Computed values

Q: What does DFT-PBEsol give for ordered Mg0.8Zn0.2O [#12]?
A: The average volume per atom is 9.5 Å^3/atom.

Q: What does PET-OMAD-S (machine-learned potential) give for ordered TiSe0.5S0.5 [#44] (biaxial ε∥ = -1.5%, (100) plane)?
A: The average volume per atom is 15.1 Å^3/atom.